formula & space group & case & theory & non-dissociative NH3 adsorption energy with the r2SCAN functional [eV] \\
\hline
Cu15Si4 & I-43d & (111) surface & r2SCAN & -1.10 \\